Computed values

## FeCo3B2 (space group Fmm2)
DFT (PBEsol) results
N(E) within ~0.2 eV of E_F: 1.060 states/eV per atom
spin polarisation in the vicinity of the Fermi level: -50.08 %
largest atomic spin magnetic moment: 1.934 μ_B

## Co4CuAl3 (space group P4mm)
DFT (PBEsol) results
N(E) within ~0.2 eV of E_F: 0.764 states/eV per atom
spin polarisation in the vicinity of the Fermi level: -51.02 %
largest atomic spin magnetic moment: 1.816 μ_B

## CoAgBi6 (space group R-3)
AM05 results
N(E) within ~0.2 eV of E_F: 0.688 states/eV per atom

## ZrIr6Al (space group P4/mmm)
HSE06 hybrid DFT results
N(E) within ~0.2 eV of E_F: 0.570 states/eV per atom

## PtCuPTe2 (space group Cmc21)
DFT-LDA results
N(E) within ~0.2 eV of E_F: 0.246 states/eV per atom

## Co3Si (space group P63/mmc), +3% uniaxial strain along [1-100]
AM05 results
N(E) within ~0.2 eV of E_F: 1.170 states/eV per atom

## TaRh2Al (space group P4/mmm), -3% uniaxial strain along [110]
HSE06 hybrid DFT results
N(E) within ~0.2 eV of E_F: 0.362 states/eV per atom
avg. Fermi velocity v_F: 7.991 10⁵ m/s
ΔE vs. the undeformed cell: 11.34 meV per atom
uniaxial stress (+ tensile, − compressive): -8.232 GPa

## Ti3Pb (space group Pm-3m)
BLYP results
N(E) within ~0.2 eV of E_F: 1.707 states/eV per atom
avg. Fermi velocity v_F: 1.712 10⁵ m/s

## PdAgZnIn (space group F-43m)
optB88-vdW results
N(E) within ~0.2 eV of E_F: 0.298 states/eV per atom
avg. Fermi velocity v_F: 12.00 10⁵ m/s

## Y2BiO2 (space group I4/mmm)
HSE06 hybrid DFT results
N(E) within ~0.2 eV of E_F: 0.100 states/eV per atom
VRH shear modulus G: 34.10 GPa
E_VRH: 88.85 GPa
elastic constant C11: 137.1 GPa
elastic constant C12: 80.89 GPa
elastic constant C13: 34.03 GPa

## Pd4Ag2ZnHg (space group P4/mmm)
HSE06 hybrid DFT results
N(E) within ~0.2 eV of E_F: 0.220 states/eV per atom

## Zr3Ta2AlC2 (space group P3m1)
TASK results
N(E) within ~0.2 eV of E_F: 0.553 states/eV per atom